Calculations on Al-site Ga in Sc3AlO (Pm-3m, #221) (1 of 8 replaced) with BEEF-vdW (remark: doubtful: it includes the strain energy of another functional's geometry) yield an energy of substitution of -0.26 eV. Calculations on Re2S3Te (P-1) with DD-RSH-CAM yield a calculated largest Eg near the Fermi energy of 1.401 eV and a calculated energy gap between occupied and unoccupied states of 1.401 eV. With r2SCAN, we obtain for a neutral Ga-on-Mg antisite in MgPd2Ga (P4/mmm, #123) (32-atom supercell) an electronic DOS in a window of about ±0.4 eV centered on the Fermi energy of 0.385 states/eV per atom. With HISS, we obtain for I substituting for Te in NpTe (Fm-3m) (1 in 16) a net μ_spin per cell of 72.68 μB and a largest on-site spin moment of 4.147 μB. Calculations on a (11-20) slab of SrMg2Rh (R3m, #160) (slab thickness = 4.6 Å) with r2SCAN yield an E_surf of 0.61 J m⁻². Calculations on CsRb2TcO4 (I-42m, #121) with vdW-DF2 (remark: doubtful: it includes the strain energy of another functional's geometry) yield an enthalpy of formation of -1.91 eV atom⁻¹. Calculations on the (110) surface of Rb2TeSe2 (Cmc21) (12.7 Å film) with r2SCAN yield an ionization potential (IP) of 4.10 eV. With PBEsol, we obtain for a neutral missing Mo atom in NbMoN (P4/nmm, #129) (24-atom supercell) an electronic DOS in a window of about ±0.4 eV centered on the Fermi energy of 0.452 states/eV per atom. Calculations on a (100) slab of ordered BeSn0.5Ge0.5P2 (I-4, #82) (slab thickness = 10.5 Å) with LDA (remark: doubtful: it includes the strain energy of another functional's geometry) yield an E_surf of 1.21 J m⁻². Calculations on a (11-20) slab of SrCuBi (R3m, #160) (slab thickness = 9.1 Å) with r2SCAN yield an electron affinity χ of 3.14 eV. With PBEsol, we obtain for a (100) film of PdAu4Ag3 (about 10 Å thick ({110} on the underlying tetragonal axes)) a cell length a of 4.038 angstrom, a unit-cell parameter b of 16.16 angstrom, an average distance from each atom to its closest neighbor of 2.820 angstrom and a geometric thickness (center to center of the outermost atoms) of 8.171 angstrom. With PET-OMAD-S (machine-learned potential), we obtain for the (100) surface of AgSn (I4/m) (10.6 Å film) an E_surf of 0.66 J m⁻². Calculations on KAgLa2Cd2F12 (P-6) with vdW-DF2 (remark: doubtful: it includes the strain energy of another functional's geometry) yield an excess enthalpy over a mechanical mixture of P-6 KLaCdF6 and P-6 AgLaCdF6 of -0.171 meV per atom. Calculations on a (010)-oriented film of TaMoSi (t_film ≈ 12 Å, surface ∥ parent {100}_tet, V replacing the outermost Ta) with PBEsol yield an electron work function of 3.98 eV. Calculations on Zn substituting for Fe (site 2 of 2) in Fe4Ir7Ni (P-3m1) (6.25% Zn) with OFR2 (remark: doubtful) yield an electronic DOS in a window of about ±0.4 eV centered on the Fermi energy of 1.011 states/eV per atom, a spin polarization near EF of 2.94 %, a net μ_spin per cell of 37.42 μB and a largest on-site spin moment of 2.609 μB. Calculations on a neutral missing La atom (14-fold site) in La5SnGe2 (Fmmm, #69) (32-atom supercell) with LDA yield an electronic DOS in a window of about ±0.4 eV centered on the Fermi energy of 1.108 states/eV per atom.